Formula, System, Method, Remark, BE(C 1s) relative to E_vac of the surface prior to adsorption (single-line experimental calibration) [eV]
clean (-111)-oriented monoclinic HfO2 surface, "C atom (in C3H7O; bonded to 3 H and C; one of 2 alike) of the adsorbed product of the step Ti(OiPr)4 → Ti(OiPr)3* + OiPr*, surface coverage 0.76 nm⁻²", r2SCAN ΔSCF on r2SCAN+rVV10 geometries, "its lab check passed, but had no case like this; the product may have lower forms", 289.56
α-cristobalite SiO2(101) with 4.9 single silanols per nm², "C atom (in C8H21N2Sn; bonded to 3 C and Sn) of the adsorbed product of the step O-H* + Sn(tBu)(NMe2)3 → O-Sn(tBu)(NMe2)2* + HNMe2, coverage 0.61 per nm²", HSE06 ΔSCF on r2SCAN+rVV10 geometries, "its lab check passed, but had no case like this; the product may have lower forms", 290.88